Calculated properties

Within DFT-r2SCAN, NiZn<sub>3</sub> [I4/mmm, No. 139] is found to have a reflectance (450 nm) of 54 %, a reflectance (550 nm) of 52 %, a reflectance (633 nm) of 50 % and a reflectance (650 nm) of 49 %.

Ca<sub>3</sub>Pt<sub>3</sub>Ga<sub>8</sub> [Immm, No. 71] was studied in DFT-r2SCAN, where its reflectance (450 nm) equals 55 %, its reflectance (550 nm) equals 57 %, its reflectance (633 nm) equals 56 % and its reflectance (650 nm) equals 56 %.